Simulation summary

## TiVO4 (space group No. 119), started as Imm2
SevenNet-0 (machine-learned potential) results
energy relative to the Pmn21 structure: -12.08 meV/atom

## MgZnO2 (space group P3m1)
DFT (PBEsol) results
remark: doubtful: it includes the strain energy of another functional's geometry
energy relative to the Pmn21 structure: 0.030 meV/atom

## CuAu-ordered GaAlN2
MACE-MPA-0+D3(BJ) (machine-learned potential) results
energy relative to the Pmn21 structure: 6.37 meV/atom

## CdMnTe2 (space group R3m)
MACE-MPA-0 (machine-learned potential) results
remark: not the ground state
energy relative to the Pmn21 structure: 2.03 meV/atom

## HGaO2 (space group No. 58)
DFT (r2SCAN) results
remark: doubtful: it includes the strain energy of another functional's geometry
energy relative to the Pmn21 structure: 13.28 meV/atom

## HInO2 (space group No. 205), started as Pa-3
DFT (LDA) results
energy relative to the Pmn21 structure: 28.35 meV/atom

## Ga2NAs (space group No. 115)
MACE-MPA-0 (machine-learned potential) results
remark: doubtful: it relaxed to a cell whose proportions differ from the given one's by over 8%
energy relative to the Pmn21 structure: 53.97 meV/atom

## 1T-WTe2 (space group P-3m1)
DFT (LDA) results
remark: doubtful: it includes the strain energy of another functional's geometry
energy relative to the Pmn21 structure: 218.0 meV/atom

## CuAu-ordered AlGaAs2 (space group P-4m2)
DFT (PBE) results
remark: doubtful: it includes the strain energy of another functional's geometry
energy relative to the Pmn21 structure: -8.33 meV/atom

## chalcopyrite AgGaS2 (space group I-42d)
PET-OMAD-S (machine-learned potential) results
energy relative to the Pmn21 structure: -93.40 meV/atom